Compound	System	Theory	Remark	Result
substitutional P on the Cu site at the metastable variant of the Σ5 (310)[001] symmetric tilt grain boundary in θ-CuAl₂	preferred segregation site, areal solute density 1/0.91 nm⁻²	DFT (r2SCAN)	-	nearest Al neighbour distance from the P solute 2.38 angstrom; V_Vor(P solute) 17.3 Å3
P substituting for Sc at the Al₃Sc(111)/N-terminated WC-type TaN(0001) coincidence interface	most stable site, solute coverage 1 atom per 0.87 nm², 1:4 coincidence cell, 0° rotation, TaN strained -1.6% and -1.6%	DFT (r2SCAN)	an idealized interface, with no sites tried inside the TaN	nearest Al neighbour distance from the P solute 2.47 angstrom; nearest N neighbour distance from the P solute 3.33 angstrom; q_Bader of the P solute -1.98 e; V_Vor(P solute) 16.2 Å3